{"compound": "MgZn6Se5Te2", "space_group": "R3m, no. 160", "method": "PET-OMat-S (machine-learned potential)", "E_f [eV atom⁻¹]": -0.7}